With r²SCAN+rVV10, we obtain for BaZrO$_3$ perovskite (2 N_O + 1 O vacancy per 8 f.u.) (lowest-energy configuration found, zero stress, space group Pm) (remark: not checked against measurements) a mean bond length of Ba of 2.954 Å, a shortest bond of Ba of 2.758 Å, an effective coordination number of Ba of 11.2, a largest displacement of Ba from its ideal site of 0.07 Å, a mean bond length of Zr of 2.096 Å and a shortest bond of Zr of 1.938 Å. With r²SCAN+rVV10, we obtain for rs-SrO (16-f.u. supercell, 2 Sr replaced with Ba) (one quasi-random cell, stress-free, space group Fmmm) (remark: not checked against measurements) a mean bond length of Ba of 2.674 Å, a shortest bond of Ba of 2.659 Å, an effective coordination number of Ba of 6, a largest displacement of Ba from its ideal site of 0.01 Å, a mean bond length of Sr of 2.584 Å and a shortest bond of Sr of 2.511 Å.